Simulation summary

| crystal | space group | experiment | method | result |
|---|---|---|---|---|
| PbHfO₃ | P4mm | - | r²SCAN | density 10.08 g/cm³; mean distance to the nearest neighbour 2.137 Å; lattice constant a 4.119 Å; mean distance from the Hf site to its 5 nearest neighbours 2.059 Å |
| ordered In₀.₅Ga₀.₅Sb | F4̄3m | In0.5Ga0.5Sb (alloy, F-43m): band gap = 0.43 eV | r2SCAN+D4 | calculated band gap 0.00 eV |